{"formula": "Cu2ZnY2S5", "sg": "Cm", "xc": "hybrid DFT (HSE06)", "computed smallest direct gap [eV]": 2.273}
{"formula": "Tl2ZnSnSe4", "sg": "I-42m", "xc": "DFT (PBEsol)", "remark": "doubtful: the gap is so narrow that the bands may be inverted", "mean electron effective mass [m_e]": 0.37}
{"formula": "GaBN2", "sg": "P3m1", "xc": "DFT (r2SCAN)", "volume [Å³/atom]": 8.8}
{"formula": "Pt2Ge", "sg": "P63/mmc, hexagonal", "xc": "v2-sregTM", "density of states within about 0.2 eV of the Fermi level [states/eV per atom]": 0.457}
{"formula": "CoPd4In", "sg": "Cmmm", "case": "on the lattice of AuPd4In", "xc": "DFT (PBEsol)", "longitudinal speed of sound in a polycrystal [km/s]": 4.128, "transverse speed of sound in a polycrystal [km/s]": 1.989, "elastic Debye temperature [K]": 265.9}
{"formula": "Mo2Ag2CoAl3", "sg": "P4mm, tetragonal", "xc": "DFT (r2SCAN)", "elastic constant C13 [GPa]": 93.97, "elastic constant C33 [GPa]": 227.4, "elastic constant C44 [GPa]": 74.40, "largest spin moment on one atom [μB]": 1.935, "Poisson's ratio (Hill average)": 0.329}
{"formula": "Na4MgSi2Se6", "sg": "C2, monoclinic", "case": "-1% uniaxial deformation along [100]", "xc": "hybrid DFT (HSE06)", "volume [Å³/atom]": 23.5}
{"formula": "ScSnF5", "sg": "Immm", "xc": "DFT (r2SCAN)", "lattice constant a [Å]": 4.070, "lattice constant b [Å]": 6.945, "lattice constant c [Å]": 8.589, "density [g/cm³]": 3.538, "mean distance to the nearest neighbour [Å]": 2.058}
{"formula": "C7H7NO3Te", "sg": "P-1", "xc": "DFT-LDA", "computed band gap [eV]": 1.34}
{"formula": "AgAu2AsTe4", "sg": "I-42m, tetragonal", "xc": "SG4", "volume [Å³/atom]": 30.0}
{"formula": "C3BrN", "sg": "P21/m", "case": "at 8 GPa", "xc": "HSE06+D3", "longest distance from C to its first shell of neighbours [Å]": 1.345, "change in volume [%]": -31.76}
{"formula": "HfTi2Cr2N5", "sg": "R3m", "case": "+2.4% biaxial strain in the (0001) plane, other dimensions held", "xc": "DFT (PBEsol)", "net magnetic moment [μB/atom]": 0.50}
{"formula": "FeNi2B", "sg": "Pnma", "case": "+1% biaxial strain in the (001) plane", "xc": "DFT (PBEsol)", "longest distance from Ni to its first shell of neighbours [Å]": 2.017, "strain normal to the (001) plane [%]": -0.928}
{"formula": "Br3F", "sg": "Cmc21, orthorhombic", "case": "4 GPa", "xc": "r2SCAN+D3(BJ)", "volume [Å³/atom]": 22.6}
{"formula": "Al2Pt3Cu2", "sg": "R3m, rhombohedral", "xc": "PET-OMat-S (machine-learned potential)", "elastic constant C44 [GPa]": 51.45, "Poisson's ratio (Hill average)": 0.349, "longitudinal speed of sound in a polycrystal [km/s]": 4.334, "transverse speed of sound in a polycrystal [km/s]": 2.087, "elastic Debye temperature [K]": 287.1}
{"formula": "MoNi3", "sg": "Pmmm", "xc": "PET-OMat-S (machine-learned potential)", "lowest optical phonon at the zone centre (negative if imaginary) [cm⁻¹]": 108.4}